DFT results

1. monoclinic ZrO₂ (space group P2₁/c), vanadium interstitial migration, path: the lowest for long-range travel along one line, charge +2: HSE (remark: a rival form or path lies close; the supercell may bias an open shell's anisotropy; not checked against measurements) rate of change of the diffusion barrier with equibiaxial tensile strain in the (001) plane -88 meV/%, change in migration barrier per unit tensile strain, uniaxial stress along [100] -100 meV/%